Calculated properties

Q: What does r²SCAN give for Ga2YN3 in Immm, orthorhombic (remark: without LO-TO splitting)?
A: The highest phonon wavenumber at q = 0 (without LO–TO splitting) is 613 cm⁻¹.